DFT results

At the DFT-LDA level, layered perovskite Sr2TiO4 (Ruddlesden-Popper type) with Pb occupying 4 of the Sr sites in every 4 formula units (lowest arrangement found, stress-free, space group P21/m, the ideal Ruddlesden-Popper cell's axes a ≤ b) (remark: the same calculation in r2SCAN+rVV10 missed its lab check) shows a soft-mode frequency along a of 151 cm-1, a soft-mode frequency along b of 121 cm-1, a soft-mode frequency along c of 195 cm-1, a soft-mode share of the ionic permittivity along a of 0.53, a soft-mode share of the ionic permittivity along b of 0.11 and a soft-mode share of the ionic permittivity along c of 0.43.

According to rev-vdW-DF2 on r2SCAN+rVV10 geometries, one CO2 molecule in methyl-terminated OSG (SiCOH) with Me/Si ≈ 0.67 (Si27C18O45H54 cell) (at one cell's bottleneck, centred 1.68 Å from the nearest atom of the undisturbed glass, closest contact O to H 2.33 Å) (remark: not checked against measurements; the glass is a bond-switching model) has a barrier to permeation (highest point of the easiest path through the glass, relative to the free gas) of 0.18 eV and a barrier to diffusion (highest point of the easiest path through the glass, relative to the lowest site) of 0.51 eV.

According to DFT-LDA, the RP-type layered perovskite Sr2TiO4 ((001) film at +3% biaxial strain, space group Aea2, the ideal Ruddlesden-Popper cell's axes a ≤ b) (remark: not checked against measurements; functionals give different space groups; the cell is polar, so this may be a frozen ferroelectric's response) has an ionic polarization from formal charges of 13.8 μC/cm².

According to HSE06 hybrid DFT, P21/c Hf0.5Zr0.5O2 with 12.5% of the cations replaced by Lu and 12.5% by Nb (stress-free, one quasi-random Hf12Zr12Lu4Nb4O64 cell) (remark: not checked against measurements) has a mean optical permittivity of 4.48.